According to HSE06@PBE, a 2D slab of In2SSe (space group R3m, no. 160) (4 layers) has a theoretical band gap Eg of 1.3 eV. At the PBEsol level, Bi2O8SbTa (space group Immm, no. 71) (remark: doubtful: it includes the strain energy of another functional's geometry) shows a formation enthalpy of -1.7 eV per atom. At the PET-MAD-S 1.6 (machine-learned potential) level, the (100) surface of MoIrCuAl6 (space group I4mm) (8.0 Å film) shows a surface energy σ of 1.3 J/m2. According to BLYP, Cu2AlInF8 (space group Immm) has a highest spin magnetic moment among all atomic sites of 0.083 μB.